DFT results

compound & symmetry & system & theory & V$_0$ (PBEsol) [Å^3/atom] & PBEsol formation energy [eV/atom] \\
\hline
HfO & P-62m & compare: mixture & DFT (PBEsol) & 12.25 & -2.668 \\
InAlO$_3$ & Pnma & compare: mixture & DFT (PBEsol) & 9.83 & -2.330 \\